Ag$_{2}$ZnSiTe$_{4}$ (I-4)
functional: r²SCAN+D4
remark: doubtful
average ε$_{∞}$: 9.225
n$_{∞}$ (orientational average): 3.037